| Compound | Symmetry | Case | Method | Work function [eV] |
|---|---|---|---|---|
| tetragonal CuZr2Sb3 | P-4m2, No. 115 | (001) surface plane | DFT (r2SCAN) | 4.66 |
| rhombohedral NbTiC2 | R-3m, No. 166 | (10-14) surface plane | DFT (r2SCAN) | 3.83 |
| Zr3Cd | Pm-3m | (111) surface | DFT (r2SCAN) | 4.04 |
| L12 InMg3 | - | (110) surface plane | DFT (r2SCAN) | 3.76 |